Computed values

When a neutral vacant aluminum site (next to 12 Ag) in monoclinic Ag₈Al₃ in C2/m (33 atoms/cell) is calculated with MS1, the N(E) within ~0.4 eV of EF is 0.279 states/eV per atom.
When trigonal Ga₂MnNi₃ in P3̄m1 is calculated with PBEsol (remark: without LO-TO splitting), the ω_max(Γ) is 261 cm-1.